Computed values

- Ag₂MgSiSe₄ (Pmn2₁): the study of doping limits (r2SCAN+rVV10, against HSE06's band edges) n-type doping limit below the conduction band minimum 1.03 eV, E_pin(p-type) − E_VBM -0.02 eV
- Ra₄ZrO₆ (R3̄c): the study of doping limits (r2SCAN, against HSE06's band edges) n-type doping limit below the conduction band minimum 0.19 eV
- Mg2Si (Fm-3m): the study of doping limits (r2SCAN, against HSE06's band edges) n-type doping limit below the conduction band minimum -0.748 eV, E_pin(p-type) − E_VBM -0.32 eV
- BaSn₂O₅ (Pnma): the study of doping limits (r2SCAN, against HSE06's band edges) n-type doping limit below the conduction band minimum -0.46 eV, E_pin(p-type) − E_VBM 1.09 eV
- HgCd₂S₃ (Cc): the study of doping limits (r2SCAN+rVV10, against HSE06's band edges) n-type doping limit below the conduction band minimum -0.50 eV, E_pin(p-type) − E_VBM 0.18 eV
- Cu₂AlBSe₄ (I4̄): the study of doping limits (r2SCAN, against HSE06's band edges) n-type doping limit below the conduction band minimum 1.796 eV, E_pin(p-type) − E_VBM -0.42 eV
- tetradymite-type Sb₂Te₂Se: the study of doping limits (r2SCAN+rVV10, against HSE06's band edges) n-type doping limit below the conduction band minimum 0.03 eV, E_pin(p-type) − E_VBM -0.55 eV
- Hg₂BeTe₃ (Cmc2₁): the study of doping limits (r2SCAN+rVV10, against HSE06's band edges) n-type doping limit below the conduction band minimum 0.33 eV, E_pin(p-type) − E_VBM -0.54 eV
- Ti₂SnO₆ (P3̄1m): the study of doping limits (r2SCAN, against HSE06's band edges) n-type doping limit below the conduction band minimum -0.24 eV, E_pin(p-type) − E_VBM 1.71 eV
- CdBeSe2 (I-42d): the study of doping limits (r2SCAN, against HSE06's band edges) n-type doping limit below the conduction band minimum 0.183 eV, E_pin(p-type) − E_VBM -0.38 eV
- Ag₂HgSnSe₂S₂ (C2): the study of doping limits (r2SCAN+rVV10, against HSE06's band edges) n-type doping limit below the conduction band minimum -0.05 eV, E_pin(p-type) − E_VBM 0.29 eV
- PbSnTe2 (P4/mmm): the study of doping limits (r2SCAN+rVV10, against HSE06's band edges) n-type doping limit below the conduction band minimum 0.38 eV, E_pin(p-type) − E_VBM -0.83 eV